First-principles data

(010) Ag₂RhF₅ surface (space group Cmcm, No. 63), terminated by 2 F, with 2 Ag beneath; r²SCAN; occupied surface-state level above the bulk VBM: 0.28 eV; scalar surface stress ½ Tr f (positive if tensile): -0.3 N/m
(001) Pb₉O₄Br₁₀ surface (space group P4/n, No. 85), terminated by Br (out of 5 Br), with a half-occupied layer of Br, 4 Br (out of 5 Br) and 4 Pb beneath; r2SCAN+rVV10; occupied surface-state level above the bulk VBM: 0.11 eV; scalar surface stress ½ Tr f (positive if tensile): 0.2 N/m